| crystal | symmetry | method | result |
|---|---|---|---|
| MgZnTe2 | P-4m2 | HSE | computed band gap 2.5 eV |
| Cs2Na2H3F | P4/nmm | r²SCAN+rVV10 | volume 21 Å³ per atom |
| Au₂Ga₂Sn | I4/mmm, #139 | r²SCAN | volume 20 Å³ per atom |
| Na₅Li₄Ta₃S₁₂ | Pmn2₁, #31 | r²SCAN | largest piezoelectric shear coefficient 88.9 pC/N; largest coupling of a shear thickness vibration 35.6 % |